- CH₂OH on O/Mo(110) at an O precoverage of 10.7 atoms/nm², 1.12 nm² surface supercell: rev-vdW-DF2 (remark: the layer has a lower arrangement that the search missed) minimum bond length from adsorbed-species carbon to surface molybdenum 2.21 angstrom, minimum bond length from adsorbed-species oxygen to surface molybdenum 2.30 angstrom, C–H bond length in the adsorbate 1.10 angstrom, C–O bond length in the adsorbate 1.49 angstrom, O–H bond length in the adsorbate 0.98 angstrom